First-principles data

phosphorus at the (10-11)[1-210] symmetric tilt grain boundary in hcp ruthenium, one solute atom per 0.66 nm² by RPBE (remark: the same calculation in r2SCAN missed its lab check) → E_seg at the most favorable segregation site, relative to a substitutional site in bulk Ru (negative if bound) -1.05 eV